Simulation summary

AM05 gives LaAgZnAl2 [Imm2] a cell volume per atom of 20.2 Å^3/atom.